{"compound": "Sb2S2Te", "system": "two-dimensional (2D) nanosheet", "method": "HSE06+D3", "calculated minimum direct band gap [eV]": 1.638}
{"compound": "HfSSe", "system": "sheet, two layers, parallel, Se over Hf", "method": "PBE0@PBE", "calculated minimum direct band gap [eV]": 3.261}
{"compound": "SiP", "system": "two-dimensional (2D) nanosheet", "method": "HSEsol", "calculated minimum direct band gap [eV]": 2.987}
{"compound": "ZrSeHI", "system": "two-dimensional (2D) nanosheet, two layers, turned 180°, Se over H", "method": "HSEsol", "calculated minimum direct band gap [eV]": 0.993}